Computed values

formula & system & functional & remark & ΔE$_{mix}$ vs. isostructural 2D W$_2$SeTe$_3$ and 2D Mo$_2$SeTe$_3$ [meV/atom] \\
\hline
Mo3WSe2Te6 & sheet & DFT-LDA & - & 1.690 \\
MoWSeTe$_3$ & 2D sheet & HSE06 hybrid DFT & doubtful: it includes the strain energy of another functional's geometry & 2.472 \\
MoW$_3$Se$_2$Te$_6$ & 2D sheet & DFT (PBEsol) & - & 1.310 \\